First-principles data

Mn5B3 [I4/mcm], (114) surface by DFT-r2SCAN => surface energy 2.53 J/m²
Zr5Sb3O [P63/mcm], (0001) surface by DFT-r2SCAN => surface energy 1.17 J/m²
OsTa2B2 [No. 128] by DFT-r2SCAN => net magnetic moment 0.00 μB per atom
Ni2Ca5Sb [No. 140] by DFT-PBEsol => density 3.50 g/cm³, energy above competing phases 38 meV/atom, states at Fermi level 0.65 per eV per atom